Relaxed structures from a DFT study of Si on In's site next to a vacancy of P in InP (F-43m)

They can include metastable forms, forms that only their symmetry keeps from distorting, and reference structures, such as a clean host or a free molecule. Many lattices were held, and may come from another functional. Learned potentials proposed many of the starting structures, and made any amorphous part.

A supercell with the defect (31 In, 31 P and 1 Si atoms, charge +1, net moment 1 μB), relaxed in r2SCAN:
63
Lattice="0 0 11.8134 0 11.8135 0 -11.8135 0 0" pbc="T T T"
In -8.899 2.981 0.006
In -2.966 2.974 0.001
In -11.781 5.957 0.012
In -5.96 5.978 0.045
In -2.974 8.883 0.08
In -8.761 9.212 0.253
P -4.45 1.447 1.498
P -10.335 1.461 1.461
P -7.379 4.421 1.48
P -1.469 4.449 1.48
P -10.278 7.468 1.471
P -1.437 10.329 1.485
P -4.507 7.458 1.663
In -8.764 11.565 2.605
In -8.818 5.958 2.913
In -2.975 11.733 2.931
In -11.805 2.941 2.955
In -5.942 2.926 2.967
In -2.947 5.873 3.013
In -11.811 8.828 2.985
Si -5.76 8.71 3.103
P -7.439 1.335 4.282
P -10.278 10.342 4.346
P -1.502 1.434 4.411
P -4.439 4.38 4.444
P -10.292 4.451 4.405
P -7.207 7.463 4.351
P -4.507 10.15 4.356
P -1.461 7.35 4.463
In -8.846 2.901 5.831
In -5.959 11.767 5.836
In -2.946 2.918 5.918
In -11.772 5.886 5.928
In -5.863 5.89 5.924
In -2.946 8.801 5.94
In -8.818 8.901 5.855
In -11.781 11.801 5.857
P -4.467 1.432 7.347
P -10.341 1.485 7.351
P -1.482 4.428 7.385
P -7.418 4.452 7.362
P -10.292 7.409 7.362
P -4.438 7.37 7.433
P -7.378 10.333 7.392
P -1.469 10.333 7.365
In -11.808 2.966 8.848
In -5.907 2.989 8.824
In -8.899 11.807 8.832
In -2.966 11.811 8.84
In -2.946 5.895 8.895
In -8.845 5.983 8.913
In -5.941 8.846 8.888
In -11.804 8.858 8.873
P -7.438 1.518 10.295
P -1.511 1.499 10.315
P -10.34 4.463 10.328
P -4.468 4.466 10.38
P -1.502 7.402 10.38
P -4.45 10.315 10.366
P -10.334 10.351 10.353
P -7.439 7.533 10.48
In -5.872 0.128 11.685
In -0.019 0.037 11.775

A supercell with the defect (31 In, 31 P and 1 Si atoms, charge +1, net moment 1 μB), relaxed in HSE06:
63
Lattice="0 0 11.8134 0 11.8135 0 -11.8135 0 0" pbc="T T T"
In -8.899 2.983 0.007
In -2.964 2.977 0.003
In -11.782 5.954 0.013
In -5.96 5.977 0.046
In -2.973 8.881 0.082
In -8.78 9.2 0.244
P -10.338 1.464 1.458
P -4.446 1.452 1.501
P -7.379 4.422 1.481
P -1.47 4.45 1.482
P -10.282 7.461 1.475
P -1.438 10.329 1.485
P -4.505 7.454 1.664
In -8.775 11.565 2.609
In -8.816 5.957 2.916
In -2.973 11.732 2.932
In -11.805 2.942 2.955
In -5.944 2.926 2.969
In -2.946 5.872 3.016
In -11.811 8.828 2.986
Si -5.757 8.71 3.105
P -7.44 1.332 4.281
P -1.501 1.434 4.411
P -4.439 4.379 4.444
P -10.292 4.45 4.405
P -7.205 7.46 4.354
P -4.504 10.151 4.36
P -10.281 10.339 4.35
P -1.461 7.35 4.464
In -8.844 2.9 5.831
In -5.96 11.768 5.836
In -2.946 2.917 5.918
In -11.772 5.886 5.928
In -5.862 5.887 5.927
In -2.945 8.798 5.942
In -8.818 8.898 5.856
In -11.782 11.8 5.859
P -4.468 1.434 7.347
P -10.34 1.485 7.351
P -1.482 4.429 7.385
P -7.417 4.451 7.361
P -10.292 7.408 7.364
P -4.438 7.37 7.434
P -7.379 10.333 7.391
P -1.47 10.332 7.364
In -11.808 2.966 8.848
In -5.907 2.992 8.822
In -8.897 11.807 8.83
In -2.964 11.811 8.837
In -2.946 5.896 8.896
In -8.844 5.981 8.913
In -5.944 8.845 8.887
In -11.805 8.859 8.872
P -7.439 1.521 10.293
P -1.513 1.5 10.313
P -10.34 4.463 10.328
P -10.338 10.357 10.349
P -4.468 4.467 10.38
P -1.501 7.403 10.38
P -4.447 10.313 10.362
P -7.439 7.531 10.479
In -5.846 0.151 11.663
In -0.021 0.04 11.775

A supercell with the defect (31 In, 31 P and 1 Si atoms, charge +1, net moment 1 μB), relaxed in PBEsol:
63
Lattice="0 0 11.8134 0 11.8135 0 -11.8135 0 0" pbc="T T T"
In -8.896 2.981 0.005
In -2.969 2.971 0.001
In -11.782 5.952 0.011
In -5.955 5.976 0.045
In -2.976 8.882 0.081
In -8.762 9.189 0.239
P -4.451 1.447 1.497
P -10.332 1.461 1.462
P -7.377 4.421 1.479
P -1.47 4.448 1.48
P -10.28 7.464 1.472
P -1.435 10.329 1.485
P -4.508 7.457 1.661
In -8.764 11.578 2.623
In -8.816 5.957 2.914
In -2.976 11.733 2.931
In -11.806 2.941 2.955
In -5.939 2.927 2.967
In -2.947 5.875 3.013
In -11.81 8.829 2.985
Si -5.78 8.726 3.087
P -7.438 1.342 4.288
P -10.28 10.343 4.348
P -1.5 1.433 4.411
P -4.437 4.381 4.443
P -10.293 4.45 4.405
P -7.21 7.461 4.352
P -4.508 10.153 4.356
P -1.461 7.351 4.463
In -8.847 2.904 5.835
In -5.956 11.769 5.836
In -2.944 2.918 5.918
In -11.772 5.886 5.928
In -5.861 5.891 5.922
In -2.947 8.802 5.939
In -8.816 8.899 5.856
In -11.782 11.802 5.861
P -4.465 1.435 7.348
P -10.34 1.485 7.353
P -1.479 4.428 7.385
P -7.417 4.453 7.36
P -10.293 7.409 7.363
P -4.437 7.37 7.433
P -7.377 10.334 7.392
P -1.47 10.333 7.366
In -2.968 0 8.842
In -11.808 2.964 8.85
In -5.905 2.991 8.823
In -8.896 11.808 8.833
In -2.942 5.896 8.895
In -8.846 5.979 8.909
In -5.939 8.847 8.887
In -11.805 8.859 8.873
P -7.437 1.521 10.292
P -1.509 1.497 10.317
P -10.339 4.461 10.328
P -4.465 4.466 10.377
P -1.499 7.403 10.381
P -4.451 10.316 10.366
P -10.33 10.35 10.354
P -7.438 7.526 10.472
In -5.886 0.12 11.694
In -0.016 0.036 11.776

A supercell with the defect (31 In, 31 P and 1 Si atoms, charge +1, net moment 1 μB), relaxed in RPBE:
63
Lattice="0 0 11.8134 0 11.8135 0 -11.8135 0 0" pbc="T T T"
In -3.008 2.926 0.009
In -11.78 5.963 0.007
In -5.945 5.965 0.06
In -3.005 8.901 0.057
In -8.725 9.151 0.135
In -6.192 11.681 0.132
P -4.529 1.382 1.454
P -10.329 1.475 1.451
P -7.376 4.407 1.477
P -1.483 4.44 1.463
P -10.241 7.486 1.455
P -1.452 10.33 1.483
P -4.514 7.472 1.663
In -8.726 11.679 2.662
In -8.797 5.961 2.909
In -3.004 11.757 2.912
In -5.9 2.929 2.954
In -11.808 2.955 2.953
In -2.933 5.89 3.004
In -11.786 8.854 2.96
Si -5.783 8.739 3.076
P -7.402 1.383 4.325
P -7.197 7.471 4.341
P -4.514 10.151 4.342
P -10.239 10.357 4.327
P -1.501 1.431 4.396
P -4.417 4.39 4.44
P -10.286 4.463 4.396
P -1.435 7.371 4.443
In -8.846 2.927 5.846
In -11.78 11.804 5.849
In -5.946 11.754 5.849
In -2.937 2.913 5.918
In -11.769 5.894 5.92
In -5.854 5.89 5.923
In -2.933 8.81 5.925
In -8.797 8.903 5.853
P -10.347 1.494 7.344
P -4.46 1.43 7.35
P -7.394 4.44 7.373
P -1.478 4.434 7.379
P -10.286 7.417 7.352
P -4.418 7.374 7.423
P -7.376 10.336 7.406
P -1.482 10.351 7.374
In -8.885 0.032 8.837
In -5.899 2.956 8.858
In -0.01 2.962 8.85
In -2.937 5.896 8.898
In -8.846 5.967 8.887
In -11.806 8.862 8.86
In -5.9 8.859 8.885
In -3.008 11.805 8.888
P -7.402 1.475 10.339
P -1.512 1.489 10.325
P -10.347 4.467 10.319
P -10.328 10.364 10.34
P -4.459 4.464 10.383
P -1.502 7.417 10.381
P -7.402 7.488 10.431
P -4.529 10.359 10.43
In -0.02 0.026 11.788
In -8.885 2.976 11.781
